| Compound | Space group | System | Method | Result | expt. |
|---|---|---|---|---|---|
| Y2Ge2SCl | P4/nmm | - | DFT-r2SCAN | K0 75 GPa | - |
| magnesium scandium indium selenide (MgScInSe4) | Imma | - | r2SCAN+rVV10 | net magnetization 0.0 μ_B/atom | - |
| Cu3AuAl | P213 | - | DFT-r2SCAN | mass per unit volume 10.02 g cm⁻³; ΔE vs. competing phases 61 meV/atom; cohesive energy (E_coh) 3.87 eV per atom; D(EF) 0.25 per eV per atom | - |
| Hf8Pt8In4Sb4H | P2 | spin polarization neglected | DFT-r2SCAN | mass per unit volume 12.72 g cm⁻³; cohesive energy (E_coh) 5.69 eV per atom; D(EF) 0.112 per eV per atom | - |
| rhodium arsenide (RhAs) | Pnma | - | DFT-HSE06 | calculated Eg 0.0 eV | band gap = 0 eV (B31, a metal, no gap) |
| GeSi2O6 | P32 | - | DFT-r2SCAN | mass per unit volume 3.20 g cm⁻³; ΔE vs. competing phases 28 meV/atom; cohesive energy (E_coh) 5.95 eV per atom | - |
| zinc tin arsenide (ZnSnAs2) | P-4m2 | - | DFT-HSE06 | calculated Eg 0.5 eV | ZnSnAs2 (high-temperature): band gap = 0.7 eV (298 K, approximate) |
| rubidium potassium bismuth selenide (RbK2BiSe3) | P213 | interstitial hydrogen atom | the study of a defect (r2SCAN+rVV10, against HSE06's band edges) | formation energy of H_i⁺ at the VBM 0.09 eV; mid-gap defect formation energy in the most favourable chemical-potential limit 1.58 eV | - |
| NiIn6Hf(BO3)8 | R-3 | - | DFT-r2SCAN | mass per unit volume 5.63 g cm⁻³; ΔE vs. competing phases 16 meV/atom; cohesive energy (E_coh) 5.94 eV per atom | - |
| Sc6B8NF | P3m1 | - | DFT-r2SCAN | net magnetization 0.0 μ_B/atom | - |
| cesium dysprosium zinc selenide (CsDyZnSe3) | Cmcm | - | DFT-r2SCAN | optical dielectric constant calculated with r2SCAN 5.08 | - |
| ScGeS3 | R-3 | (0001) slab | DFT-r2SCAN | γ_surf 0.0 J/m2 | - |